Computed values

We ran r2SCAN on an ordered alloy with La on 1 of 16 Mo sites in Mo [Im-3m] (neutral Mo15La cell of symmetry Pm-3m, in tension along [100], other stresses relaxed) and found that its d(Mo–Mo) (most elongated Mo–Mo bond, tensile strain ε = 0%) is 3.232 Å, its d(Mo–Mo) (most elongated Mo–Mo bond, tensile strain ε = 1%) is 3.268 Å, its d(Mo–Mo) (most elongated Mo–Mo bond, tensile strain ε = 2.5%) is 3.324 Å, its d(Mo–Mo) (most elongated Mo–Mo bond, tensile strain ε = 5%) is 3.422 Å, its d(Mo–Mo) (most elongated Mo–Mo bond, tensile strain ε = 7.5%) is 3.532 Å and its d(Mo–Mo) (most elongated Mo–Mo bond, tensile strain ε = 8.8%) is 3.597 Å.